First-principles data

## Ta4Nb3Ru in No. 123
r2SCAN meta-GGA results
average Bader volume per Ta atom: 17.3 Å^3
average Bader volume per Nb atom: 16.7 Å^3
average Bader volume per Ru atom: 19.4 Å^3